First-principles data

| formula | symmetry | case | theory | remark | result |
|---|---|---|---|---|---|
| gaseous Ru(MeCp) | - | name: (methylcyclopentadienyl)ruthenium | B2GP-PLYP-D3(BJ)//ωB97X-D3(BJ) | - | ΔE_el(doublet → quartet) 0.53 eV |
| SiCl2CH3 adsorbed on Ni-terminated δ-Ni2Si(100) (axes b < a < c) | - | - | RPBE//rev-vdW-DF2 | the same calculation in rev-vdW-DF2 missed its lab check | E_form using CH₄, SiH₄, HCl and H₂ gases as references -1.77 eV |
| PtCl₂(CO)₂ + HCl → PtHCl₃(CO)₂ (gas phase, oxidative addition) | - | - | r2SCAN-D4//ωB97X-D3(BJ) | the same calculation in ωB97M-V missed its lab check on activation energies | enthalpic barrier at 298 K from infinitely separated reactants along the singlet reaction path 190.8 kJ mol⁻¹ |
| Al_2/β-Mo₂N(001) (bare surface) | - | lowest-energy structure found, unreacted with the surface | PBEsol | the same calculation in r2SCAN+rVV10 missed its lab check | island binding energy per atom with respect to well-separated adatoms (> 0 if bound) -0.01 eV; E_(N−1) + E_1 − E_N (adsorbed clusters and isolated adatom) -0.01 eV; energy per atom relative to the bulk metal -0.34 eV; per-atom atomisation energy of the adsorbed cluster into gas-phase atoms, leaving the clean slab 4.15 eV |
| NO overlayer on Ru(101̄5) | - | lateral cell area: 1.35 nm² | r2SCAN+rVV10//rev-vdW-DF2 | - | E_ads per adsorbate at 11.8 nm⁻² (average, negative = bound) -2.68 eV; E_ads per adsorbate at 13.3 nm⁻² (average, negative = bound) -2.52 eV; E_ads per adsorbate at 14.8 nm⁻² (average, negative = bound) -2.39 eV; E_ads per adsorbate at 17.7 nm⁻² (average, negative = bound) -1.98 eV |
| MoSi₂ | #139 | random substitution of molybdenum by silicon, Mo-site fraction 37%, overall site fraction 12.2/100 | PBEsol | the lattice partly rebuilt itself on relaxing | Fermi-level DOS per atom 0.33 states/(eV atom) |
| aqueous conversion of [Zr(C2H4NO2)(OH)3(H2O)] (distorted octahedral, singlet, ligand bound by 1 amine N and 1 carboxyl O) to [Zr(C2H5NO2)(OH)4(H2O)] (octahedral, singlet, ligand bound by 1 carboxyl O, protonated at amine N) | - | balanced by liquid water; ligand, in any protonation state: glycinate | PBE0-D3(BJ)/SMD//B3LYP-D4 with no outer waters | not checked against measurements | standard ΔG at 25 °C 20.4 kJ mol⁻¹ |
| the reaction SiClF3* → SiClF2* + F* on Si-terminated MnP-type RhSi(011) (axes b < a < c) | - | - | r2SCAN+rVV10//rev-vdW-DF2 | not checked against measurements | ΔE of reaction with adsorbates at infinite separation -1.20 eV |
| interface-adjacent H interstitial in the Al₂O₃/Al₀.₂₅Ga₀.₇₅N(0001) heterostructure | - | depth 5.0 Å in amorphous Al₂O₃ from interface 1 (Ga-polar (0001) Al₀.₂₅Ga₀.₇₅N/a-Al₂O₃), q = +1: bonded to 1 O, q = -1: bonded to 2 Al | TASK | one site in one model; one charge is only metastable; the H stays a proton, with its electrons on the stack's own atoms; the same calculation in HSE06 missed its lab check | +1/0 trap level above the Al₀.₂₅Ga₀.₇₅N valence band edge 4.53 eV |
| elementary step SiICH₂CHCH₂* → SiCH₂CHCH₂* + I* at the Co/Si-terminated (100) surface of CoSi | - | - | rev-vdW-DF2 | - | Si-I bond length in the transition state (breaking bond) 4.05 Å; imaginary frequency of the transition state (magnitude, rigid slab) 21 cm^-1; net Bader charge of the adsorbate at the transition state -0.12 e; ZPE(TS) − ZPE(reactant state) -0.01 eV |
| clean W(110) surface | - | HfCl4 adsorbed on a full inhibitor layer of ethanethiol (bound by EtSH → C2H5S* + ½ H2; 6.1 per nm²), less one molecule per cell,, slab cell with a surface area of 1.48 nm² | optB88-vdW//r2SCAN+rVV10 | not checked against measurements; it binds more strongly between the inhibitors | molecular adsorption energy (negative if bound) -0.49 eV |
| isolated Sb atom on defective free-standing ML 1H-WSe₂ (one V_Se, upper Se sublayer) | - | at the saddle point for penetration through the sheet | r2SCAN+rVV10 | - | net magnetic moment (spin) 1 Bohr magnetons |
| Ga/Y co-substituted wurtzite AlN with cation-site fractions of 12.5% Ga and 12.5% Y | - | fully relaxed, single Al₃₆Ga₆Y₆N₄₈ SQS | HSE06 | the same calculation in r2SCAN+rVV10 missed its lab check | piezoelectric coupling coefficient k_t^2 8.9 % |
| SiO₂ (amorphous) | - | one HCl molecule, at rest in the lowest-energy site of one cell, centered 3.03 Å from the nearest atom of the pristine glass, shortest contact H–O 1.90 Å | r2SCAN+rVV10 | a learned potential made the glass | highest harmonic frequency from the guest-only partial Hessian 2720 cm^-1; 2nd highest harmonic frequency of the guest (host atoms fixed) 500 cm^-1; 3rd highest harmonic frequency from the guest-only partial Hessian 390 cm^-1; 4th highest guest harmonic frequency in the frozen-host approximation 140 cm^-1; 5th highest guest harmonic frequency in the frozen-host approximation 80 cm^-1; 6th highest guest harmonic frequency in the frozen-host approximation 60 cm^-1 |
| Al₈Mo₃ | #12 | aluminum self-interstitial (Alᵢ), beta = 101° | RPBE + defect scattering theory | not checked against measurements; only the initial slope, as a whole at.% may add far less; may not be converged with the cell's size; a host atom left its site as it relaxed; another form has nearly the same energy | Δρ_0,avg/c in the dilute limit 18800 μΩ cm per at.% |
| initially bare Mo(110), after adsorbing 1.2 Br per nm² | - | reaction HBr(g) → Br(surface) + 1/2 H2(g), 0.84 nm² cell | r2SCAN+rVV10 | this method missed its lab check | integral reaction energy at this coverage, averaged from zero coverage -2.56 eV |
| indium and tantalum co-doped Hf₀.₅Zr₀.₅O₂, monoclinic P21/c polymorph, 3.12% and 3.12% of cation sites respectively | - | fully relaxed, single Hf₁₅Zr₁₅InTaO₆₄ SQS | HSE06 on r2SCAN+rVV10 geometries | not checked against measurements | calculated electronic band gap (counting any defect levels) 5.21 eV |
| B substituting for Si at the Σ9 (221)[1-10] symmetric tilt grain boundary in fluorite CoSi2 | - | areal solute density 1/1.27 nm⁻² | r2SCAN | not checked against measurements | segregation energy at the most stable site, relative to a substitutional site in bulk CoSi₂ (negative = favorable segregation) -1.17 eV |
| a single Ru adatom on Ti(0001) under 3% of biaxial tension | - | - | PBEsol | the same calculation in r2SCAN+rVV10 missed its lab check on metal adatoms | E_ads (vs. isolated atom, negative = bound) -7.954 eV |
| monolayer WS2 on a polar monolayer of CuInP2Se6 | - | 2×2 on 1×1 cells, the polar layer strained to fit, the polar layer's dipole towards WS2, which lies on its side with the Cu | HSE06 on r2SCAN+rVV10 geometries | not checked against measurements | calculated electronic band gap 2.18 eV |
| dissociation of adsorbed Si₂H₆ to adsorbed SiH₃SiH₂ and H on Ir(111) with 3.1 preadsorbed acetylacetonate ligands per nm² | - | 1.61 nm² cell, acac: acetylacetonate | RPBE//rev-vdW-DF2 | not checked against measurements; it may split as it lands; the layer rearranges into a lower form than its reference; the layer rearranges into a higher form than its reference, and a lower one may exist; the layer has a lower arrangement that the search missed; the search may have missed a lower arrangement of the layer | ΔE of reaction with adsorbates at infinite separation 0.01 eV |
| Ta₃O₈ | #51 | - | RPBE//rev-vdW-DF2 | not checked against measurements; open d shells are described poorly without a U | ΔH_f(298 K) from Ta(s) and O₂(g, 1 bar), harmonic approximation -2.477 eV per atom |
| the gas-phase dissociation GeMeCl2⁺ → GeMeCl + Cl⁺ | - | - | ωB97M-V//ωB97X-D3(BJ) | not checked against measurements | 0 K dissociation energy 7.91 eV |
| amorphous In-Ga-Zn-O (In:Ga:Zn = 2:2:1) | - | O atom (of a hydroxyl; neighbours Ga at 1.86 Å (which has 4 O), Ga at 1.92 Å (6 O); H at 0.996 Å; 1.0 Å from the defect) at interstitial H (charge +1; as a hydroxyl; nearest metals Ga at 2.3 Å, Ga at 2.4 Å, Ga at 2.6 Å, Zn at 2.7 Å and In at 2.7 Å), spectral broadening 1 eV, measured ZnO peak used as the energy calibration standard | LAK with a full core hole on r2SCAN geometries | not checked against measurements; a learned potential made the glass | σ_peak of the O K-edge absorption (single peak) 1.53 Mb |
| polar orthorhombic (Pca21) ZrO2 with Y on 6.25% of the cation sites and Nb on 6.25% of the cation sites | - | (001) film at -2% biaxial strain, one quasi-random Zr28Y2Nb2O64 cell, single domain, axis 1 the long one and 3 along the polarization as counted from fluorite | r2SCAN | not checked against measurements | 33 component of the piezoelectric stress tensor e -0.80 C m⁻²; 31 component of the piezoelectric stress tensor e -1.10 C m⁻²; 32 component of the piezoelectric stress tensor e -1.95 C m⁻²; 15 component of the piezoelectric stress tensor e -0.08 C m⁻²; 24 component of the piezoelectric stress tensor e 0.92 C m⁻² |
| dissociation of gas-phase FeF₂(CO)⁺ into FeF(CO)⁺ and F | - | - | ωB97M-V//ωB97X-D3(BJ) | not checked against measurements | 0 K dissociation energy 2.85 eV |
| amorphous In-Ga-Zn oxide (In:Ga:Zn = 4:2:3) | - | In atom (neighbours O at 2.07, 2.08, 2.10 and 2.13 Å; nearest metal Ga at 3.12 Å; 2.49 Å from the defect) at interstitial H (charge +1; as a hydroxyl; nearest metals Zn at 2.4 Å, In at 2.5 Å, Zn at 2.5 Å, In at 2.6 Å and In at 2.6 Å) | HSE06 on r2SCAN geometries | such values missed their lab check, which had only other elements; a learned potential made the glass | ¹¹⁵In nuclear quadrupole coupling constant (C_Q) 193 MHz; η_Q 0.58 |
| SrNi₃Ge₂ | #194 | (101̄0) single crystal, transport along [1̄21̄0], fully diffuse surface scattering (p = 0) | r2SCAN + a Boltzmann size-effect model | not checked against measurements; its bulk resistivity comes from a calculation that missed its lab check | 295 K resistivity of a square nanowire, 5 nm × 5 nm cross-section 21.7 μΩ-cm; 295 K resistivity of a square nanowire, 10 nm × 10 nm cross-section 15.0 μΩ-cm; 295 K resistivity of a square nanowire, 20 nm × 20 nm cross-section 11.5 μΩ-cm |
| one B atom on free-standing monolayer h-BN with a divacancy | - | - | r2SCAN+rVV10 | only between two bound sites, not for getting free; leaving the opening costs more; changing places with one of the sheet's atoms may be far easier | zero-point correction to the barrier to pass through the sheet from where it lands -0.03 eV |
| oxygen vacancy in amorphous indium–zinc oxide (In:Zn atomic ratio 1:2) | - | model 1 (156 atoms/cell), Fermi level at E_C, reservoir ½O₂ | r2SCAN | a learned potential made the glass; not checked against measurements | E_form (q = +2, most stable site) 1.33 eV; E_form (q = 0, most stable site) 2.84 eV |
| Mo substituting for Ta in amorphous Ru₅₀Ta₅₀ | - | averaged over sites | PBEsol on r2SCAN geometries | not checked against measurements; a learned potential made the glass; only 2 sites gave a value | substitutional energy with respect to bulk molybdenum and bulk tantalum 0.51 eV |
| AuAl₂ | #225 | 1/2[11̄0](111) slip, cut through the narrow interlayer gap, 0.87 Å wide | PBEsol on r2SCAN geometries | not checked against measurements | unstable SFE with out-of-plane relaxation only 2084 mJ/m² |